compound & system & theory & remark & E$_{t}$ − E$_{v}$ (0/-1), Al$_{0.25}$Ga$_{0.75}$N [eV] & CTL (0/-1) depth below the Al$_{0.25}$Ga$_{0.75}$N CBM [eV] & (0/-1) charge transition level above the VBM of amorphous Si$_{3}$N$_{4}$ [eV] & E$_{C}$ − E$_{t}$ (0/-1, a-Si$_{3}$N$_{4}$) [eV] \\
\hline
interstitial H near the interface of Si3N4 on the polar faces of Al0.25Ga0.75N & 0.1 Å into the amorphous Si3N4 from interface 2, the N face, (000-1), of Al0.25Ga0.75N against Si3N4, bonded to 1 N at charge +1, bonded to 1 Si at charge -1 & HSE & one site in one model; a metastable level; includes a wider rearrangement of the stack; the H stays a proton, with its electrons on the stack's own atoms; its depth differs with its charge; this method missed its lab check & 1.86 & 1.86 & 1.36 & 3.08 \\